Calculated properties

When Cs₄Rb₂BiAs (cesium rubidium bismuth arsenide) (P6̄m2) is calculated with r2SCAN shifted to the HSE06 gap+SOC, the refractive index at long wavelengths is 2.82, the electronic permittivity is 7.98, the refractive index at 589 nm is 2.07, the birefringence at long wavelengths is 0.103, the birefringence at 589 nm is 0.324 and the onset of direct absorption at 1 per μm is 0.58 eV.
When Ba₄Al₃Si₅ (barium aluminum silicide) (P6̄m2) is calculated with r2SCAN meta-GGA, the reflectance (450 nm) is 37 %, the reflectance (550 nm) is 34 %, the reflectance (633 nm) is 33 % and the reflectance (650 nm) is 32 %.